HSE06 predicts that CoSn2 (cobalt distannide) (Fm-3m) ((001) in-plane biaxial strain of +0.5%) (remark: without LO-TO splitting) has a highest zone-center phonon frequency of 192 cm-1. PBEsol gives cesium potassium rhodium chloride (Cs2KRhCl6) (Fm-3m) (remark: without LO-TO splitting) a highest zone-center phonon frequency of 328 cm-1. LDA predicts that titanium rhodium phosphide (TiRhP) (F-43m) (remark: without LO-TO splitting) has a highest zone-center phonon frequency of 294 cm-1. PBEsol gives lead cadmium tin selenide (PbCdSn2Se4) (C2/m) ((010) in-plane biaxial strain of +3%) (remark: without LO-TO splitting) a highest zone-center phonon frequency of 148 cm-1. SevenNet-0 (machine-learned potential) gives HLaTe2 (P21/m) (remark: doubtful: it relaxed to a cell whose proportions differ from the given one's by over 8%; without LO-TO splitting) a highest zone-center phonon frequency of 1827 cm-1. r²SCAN predicts that calcium palladium fluoride (CaPdF6) (Fm-3m) (remark: without LO-TO splitting) has a highest zone-center phonon frequency of 635 cm-1. PBEsol gives AlAs3Ga4N2 (C2) (at 8 GPa) (remark: without LO-TO splitting) a highest zone-center phonon frequency of 656 cm-1. PBEsol gives Sc2HfCu2 (P-3m1) (remark: without LO-TO splitting) a highest zone-center phonon frequency of 218 cm-1.